Task: estimate the PBEsol ΔSCF on HSE06 geometries result for a Si atom (bonded to 3 O at 1.60 to 1.66 Å and 1 C at 1.91 Å; 4.6 Å from the defect's centre; 0.8 Å into the amorphous SiO2 from the interface) at interstitial H (charge +1; at the interface) in a stack of nitrided SiO2 on 4H-SiC(11-20) (remark: atoms' shifts narrowly missed their lab check; one small model of the interface; the frozen core made Si's shifts 12% too large in test molecules).
Answer: Si 2p binding energy shift with respect to the same atom without the defect 0.42 eV, initial-state Si 2p binding energy shift relative to the same atom in the defect-free structure 0.43 eV and final-state term of ΔEB(Si 2p) relative to the same atom in the defect-free model -0.01 eV

Task: estimate the RPBE on rescaled PBEsol geometries result for B atom adsorption on the (111) surface of cubic copper (Fm-3m, #225) (vicinal face: (557) (unreconstructed), step type: A (close-packed, square microfacet), terrace width: 12.4 Å, step length per B: 7.6 Å, site: mid-terrace, coordination: 4 terrace Cu) (remark: not checked against measurements).
Answer: relative energy ΔE with respect to the most favorable terrace site 0.00 eV

Q: What does r2SCAN + a Boltzmann size-effect model give for monoclinic cobalt monogermanide ((010)-oriented single crystal, current in the (010) plane at 90° to [001], completely diffuse boundary scattering at the surfaces) (remark: not checked against measurements; its bulk resistivity comes from a calculation that missed its lab check)?
A: The square-wire resistivity at 295 K and 5 nm linewidth is 143 μΩ·cm, the square-wire resistivity at 295 K and 10 nm linewidth is 95.0 μΩ·cm and the square-wire resistivity at 295 K and 20 nm linewidth is 71.1 μΩ·cm.

Task: estimate the PBE0-D3(BJ)//ωB97X-D3(BJ) result for the gas-phase dissociative electron attachment e⁻ + Cr(CO)5(SMe2) → Cr(CO)5⁻ + Me2S (remark: not checked against measurements).
Answer: thermochemical threshold at 0 K -0.75 eV

Task: estimate the r2SCAN result for an O atom (bonded to 2 In, 1 Ga and 1 Zn; to 1 In, 1 Ga and 1 Zn without the defect; 3.23 Å from the defect) at interstitial H (charge +1; as a hydroxyl; nearest metals In at 2.6 Å, In at 2.7 Å, In at 2.7 Å, Zn at 2.9 Å and Ga at 2.9 Å) in amorphous In-Ga-Zn oxide (In:Ga:Zn = 5:1:6) (remark: not checked against measurements; a learned potential made the glass; includes a lasting rearrangement of the glass; without the cell's charged background, about 0.2 eV higher per unit of positive charge; with the core hole its sign may differ).
Answer: initial-state contribution to the O 1s binding energy shift from the average over O atoms in the defect-free film 0.58 eV and initial-state O 1s core-level shift (CLS) from the same atom's binding energy in the pristine structure 0.38 eV

Task: estimate the ωB97M-V/SMD//B3LYP-D4 result for the splitting of the Ge-Ge bond by HF under aqueous conditions in the Ge(OH)F2-GeH3 cluster representing germanium (1 M etchant, 3 more waters treated explicitly, associative channel) (remark: this method missed its lab check; ωB97M-V's barriers for Ge and SiGe are far above those from measured etch rates).
Answer: activation free energy at 25 °C (largest rise from the reactants or any earlier minimum) 199.2 kJ/mol, log10 of the Eyring rate constant per bond (s⁻¹) at 25 °C and 1 M etchant -22.1 and log10 of the bimolecular Eyring rate constant per bond (L mol⁻¹ s⁻¹, 25 °C, dilute limit) -22.1

Q: What does r2SCAN give for polar o-HfO2 co-doped on the cation sublattice with Sc (3.12%) and P (3.12%) (fully relaxed, one Hf30ScPO64 SQS, uniform switching through the tetragonal P4_2/nmc structure) (remark: not checked against measurements; the tetragonal structure is distorted)?
A: The switching barrier Eb is 51.7 meV per formula unit, the energy of the switched state referenced to the as-built state, dopants staying on the same sites is -0.8 meV per formula unit and the half the switched polarization along c is 46.2 μC/cm².

Q: What does LAK on r2SCAN geometries give for a Ga atom (with a share of the trapped electrons; neighbours O at 1.92, 1.95 and 2.04 Å; nearest metal In at 2.70 Å; 4.02 Å from the defect) at interstitial H (charge -1; as a hydroxyl; nearest metals Ga at 2.3 Å, In at 2.3 Å, In at 2.6 Å, In at 2.9 Å and Ga at 2.9 Å) in amorphous In-Ga-Zn oxide (In:Ga:Zn = 3:2:1) (remark: such values missed their lab check; a learned potential made the glass; it may ionize in a larger cell; metals trap two of the electrons, and in HSE06 such forms are almost never as stable as charge +1)?
A: The ⁷¹Ga C_Q is -20.9 MHz and the electric-field-gradient (EFG) asymmetry η is 0.72.